Pb-substituted R3m InGaZnO4 (Zn-site fraction 6.25%, dopant density 7.7×10²⁰ cm⁻³), non-SOC calculation, crystal with distinct Ga and Zn layers, ordered array of charge-neutral dopants, local symmetry Cs, undoped lattice constants from r2SCAN | TASK on r2SCAN geometries (remark: not checked against measurements) | computed in-gap impurity band centroid above the valence band edge: 1.30 eV | computed low-energy edge of the impurity band in the forbidden gap, measured from the VB top: 1.21 eV | computed upper limit of the impurity-induced band of gap states above the valence band maximum (VBM): 1.32 eV | electron occupancy of the impurity band in the bandgap: 100 % | Pb site-projected character of the impurity band (IB) within the bandgap: 29 % | contribution from the neighbours of Pb to the impurity band in the band gap: 54 %